Simulation summary

Crystal; Space group; Method; Cell volume per atom [A^3/atom]
Ga4AlAs3PSb; Cm; GFN1-xTB (tight binding); 24.1
SnGe2SiO8; Pm; PBEsol; 9.7
Pd2Pt2Cd8Mg3Zn; Fmm2; PET-OMAD-S (machine-learned potential); 17.5
SnGeSi6O16; Immm; PBEsol; 8.6